Calculated properties

PW91 gives ScNbVMo (space group Pm) (+2.25% strain along the [100] axis, no transverse cell relaxation) a mean density of states in a window of roughly ±0.2 eV centred on EF of 1.339 states/eV per atom and a mean Fermi speed of 2.702 10⁵ m/s.
GGA-PBE gives Ga3Sb2As (space group P3m1) (remark: doubtful) a mean density of states in a window of roughly ±0.2 eV centred on EF of 0.035 states/eV per atom.
GGA-PBE gives ZrV3C4 (space group R-3m) (keeping the ZrNb3C4 lattice) a mean density of states in a window of roughly ±0.2 eV centred on EF of 0.637 states/eV per atom.
GGA-PBEsol predicts that LaFeO3 (lanthanum iron oxide) (space group Pm-3m) (1.5 GPa) has a mean density of states in a window of roughly ±0.2 eV centred on EF of 0.481 states/eV per atom, a spin polarization near the Fermi level of -64.96 % and a largest local spin magnetic moment μ_spin of 2.379 μB. Experimentally, LaFeO3 (Pnma) at ambient pressure has an ordered moment of 4.6 μB (for Fe).
GGA-PBEsol gives Heusler CrFe2Al a mean density of states in a window of roughly ±0.2 eV centred on EF of 1.032 states/eV per atom, a mean Fermi speed of 1.243 10⁵ m/s, a spin polarization near the Fermi level of 82.64 %, a largest local spin magnetic moment μ_spin of 0.973 μB, a direction-averaged Drude plasma frequency of 2.271 eV and an orientation-averaged ρλ product of 15.04 10⁻¹⁶ Ω m².
SCAN gives TiTaNb2N4 (space group P4/mmm) a mean density of states in a window of roughly ±0.2 eV centred on EF of 0.436 states/eV per atom.
LDA gives CrFeB8 (space group P2/m) (+1.2% (001) biaxial strain) (remark: doubtful: the average over energy may be far from the value at the Fermi level itself, and can even change the other way) a mean density of states in a window of roughly ±0.2 eV centred on EF of 0.207 states/eV per atom.
PBE+D3(BJ) predicts that ScNbS4 (space group P2/m) has a mean density of states in a window of roughly ±0.2 eV centred on EF of 0.133 states/eV per atom.